First-principles data

r2SCAN predicts that NaMg$_4$As$_3$ (P4/mmm, tetragonal) has an average volume per atom of 24 Å³/atom.
revTPSS predicts that Fe$_5$Al$_4$Si (P4/mmm, tetragonal) (remark: the magnetic order is undecided) has a total magnetic moment per atom of 0.2 μB/atom.
AFQMC on the volume (with the RPA's size correction) gives Mg$_3$MoN$_4$ (Pmn2$_1$, orthorhombic) a B$_0$ (AFQMC) of 117 GPa, a V$_{AFQMC}$ of 12.89 Å³/atom and a relative AFQMC correction to the equilibrium volume of 0.9 %.
r2SCAN gives Ti$_3$NbIn$_2$C$_2$ (P3m1, trigonal) a ρ of 6.71 g/cm³, an energy relative to competing phases of 0 meV per atom, a cohesive energy of 5.80 eV atom⁻¹ and a density of states at the Fermi level of 0.29 per eV per atom.
r²SCAN+U gives NiAsO$_3$ (R3, rhombohedral) a ρ of 5.83 g/cm³ and an energy relative to competing phases of 238 meV per atom.
r2SCAN gives a (110) slab of B3 aluminum phosphide a valence band maximum below the vacuum level of 6.0 eV.
r2SCAN predicts that ZrMnSi (Pnma, orthorhombic) has a bulk modulus K of 127 GPa.
r2SCAN predicts that LaRu$_2$Si (Cmcm, orthorhombic) (remark: the crystal is unstable) has a reaction energy for releasing solid La of 0.36 eV per La atom.